* monoclinic InGaScAsS$_{3}$ (space group Cm): hybrid DFT (HSE06) (remark: doubtful: it includes the strain energy of another functional's geometry) Ga$_{2}$ScAsS$_{3}$–In$_{2}$ScAsS$_{3}$ mixing energy (Cm endmembers as reference) 16.96 meV atom⁻¹